First-principles data

| Compound | Symmetry | Theory | Remark | Magnetization M [Bohr magnetons per atom] |
|---|---|---|---|---|
| BClS | No. 164 | r²SCAN+D4 | - | 0.00 |
| Rb2Cu2ZrTe4 (rubidium copper zirconium telluride) | No. 21 | r²SCAN+rVV10 | - | 0.00 |
| chalcopyrite CuGaTe2 | I-42d | HSE06+D3 | - | 0.00 |
| K3Mg2O6Sb | No. 12 | r²SCAN+rVV10 | - | 0.00 |
| Al7CuGeP8S8Zn7 | No. 8 | HSE06 | - | 0.00 |
| GeHfLaN3Sc3 | No. 63 | r²SCAN | the magnetic order is undecided | 0.04 |
| Sc2TaS6 (scandium tantalum sulfide) | No. 12 | r²SCAN+D4 | - | 0.00 |
| H2O6Sc2SeY2 | No. 194 | vdW-DF-cx | - | 0.00 |
| Sr11Pb4Ti10O35 (strontium lead titanium oxide) | No. 79 | r²SCAN | - | 0.00 |
| Zr7As8 (zirconium arsenide) | No. 225 | r²SCAN | - | 0.00 |
| Nb3B2 (niobium boride) | No. 127 | r²SCAN | - | 0.00 |
| Mo2S2Sb | No. 11 | r²SCAN | - | 0.00 |
| Mg5O17Si3WZn3 | No. 1 | r²SCAN | - | 0.00 |
| B2N2SnZr4 | No. 187 | PBEsol | - | 0.00 |
| YCuF4 (yttrium copper fluoride) | No. 88 | r²SCAN | - | 0.00 |
| CaN6 | No. 70 | r²SCAN | - | 0.00 |